- Eu4MgTi3O12 (P-1): HSE06 computed band gap 0.1 eV
- MnP-type PW (Pnma, No. 62): r2SCAN reflectance at 450 nm 48 %, reflectance at 550 nm 53 %, reflectance at 633 nm 55 %, reflectance at 650 nm 55 %
- Fe10AlB3 (Fm-3m): r2SCAN heat of formation -0.1 eV per atom
- Cl₆Ga₂U (P2₁/c, No. 14): r2SCAN+U mh at 6° to the (100) plane normal 6.9 m_0, hole effective mass at 6° from the c axis 31 m_0, mh* (∥ b) 37 m_0
- KCdScCl6 (P-31c): r2SCAN+rVV10 scandium electric field gradient (Vzz) -0.188 ×10²¹ V/m², asymmetry parameter of the electric field gradient at Sc 0.00, absolute value of eQV_zz/h at the scandium nucleus 0.999 MHz, highest ν_NQR(Sc) 0.214 MHz, chlorine electric field gradient (Vzz) -6.09 ×10²¹ V/m², asymmetry parameter of the electric field gradient at Cl 0.48
- Hf₃Ni₂Sc (Pmc2₁, No. 26): r2SCAN scandium electric field gradient (Vzz) -1.48 ×10²¹ V/m², asymmetry parameter of the electric field gradient at Sc 0.26, absolute value of eQV_zz/h at the scandium nucleus 7.85 MHz, highest ν_NQR(Sc) 1.67 MHz
- AsCSc₂ (P6₃/mmc, No. 194): r2SCAN mean Bader basin volume V_Bader of Sc 10.2 Å3, mean Bader basin volume V_Bader of C 17.9 Å3, mean Bader basin volume V_Bader of As 26.9 Å3
- Sr8V6O19 (C2): r2SCAN+U B/G 1.75, longitudinal sound velocity 6.94 km/s, transverse sound velocity 3.95 km/s, average speed of sound 4.39 km/s, TD 559 K, minimum phonon thermal conductivity 1.5 W m⁻¹ K⁻¹